Computed values

Ba₂PbSnO₆ in P4/mmm, No. 123 (-0.5% (001) biaxial strain) was studied in DFT (r2SCAN) (remark: doubtful), where its electronic density of states near the Fermi level (within about 0.2 eV) equals 0.020 states/eV per atom.

K₂NaAlF₆ in Fm-3m, No. 225 (+2% (111) biaxial strain) was studied in DFT (r2SCAN), where its CBM effective mass equals 0.54 mₑ.

Within PBE+D3(BJ), AsSbSe₂Te in R3m, No. 160 (remark: doubtful: the gap is so narrow that the bands may be inverted) is found to have a direction-averaged hole mass m_h (harmonic mean) of 0.116 mₑ.

Within DFT (PBE), RuNiCu₂ in P4/mmm, No. 123 (P = 6 GPa) is found to have an electronic density of states near the Fermi level (within about 0.2 eV) of 1.230 states/eV per atom.

Ni₃SO₆ in R3, No. 146 (non-spin-polarized) was studied in optB88-vdW (remark: doubtful: it includes the strain energy of another functional's geometry), where its energy with respect to the ferromagnetically initialized state equals 117.0 meV per Ni atom.

Within DFT (PBEsol), Cs₄Ge₃S₃ in Fmm2, No. 42 (P = 1 GPa) is found to have an electronic density of states near the Fermi level (within about 0.2 eV) of 0.270 states/eV per atom.

KBiSn₂O₆ in P4/mmm, No. 123 was studied in MACE-MPA-0 (machine-learned potential), where its formation enthalpy equals -1.61 eV/atom.

Within DFT (PBEsol), HfMoN₂ in P-6m2, No. 187 (-2% (0001) biaxial strain) is found to have a lattice strain Δd/d_0 of the (0001) planes of 2.004 %.

Within DFT (PBEsol), CsCl-type CuZr (+3% (111) biaxial strain, out-of-plane dimension fixed) is found to have a total magnetic moment per atom of 0.00 Bohr magnetons per atom.

Au₇Cu in C2/m, No. 12 (+3% (100) biaxial strain) was studied in DFT (PBEsol), where its unit cell dimension a equals 9.640 angstrom, its unit-cell parameter b equals 5.925 angstrom, its length of lattice vector c equals 5.115 angstrom, its density ρ equals 17.57 g/cm3, its average nearest-neighbor distance equals 2.782 angstrom and its shortest bond length from Au to its first coordination sphere equals 2.728 angstrom.

A sheet of In8Te4Se3S (+0.75% biaxial strain in its plane) was studied in DFT (PBEsol), where its average nearest-neighbor distance equals 2.710 angstrom, its thickness excluding van der Waals radii equals 5.437 angstrom, its shortest bond length from In to its first coordination sphere equals 2.580 angstrom and its maximum distance from In to its first-shell neighbors equals 2.809 angstrom.

Within PET-MAD-S 1.6 (machine-learned potential), TaMoN2 in Pmm2 is found to have a mean atomic volume of 10.4 Å3/atom.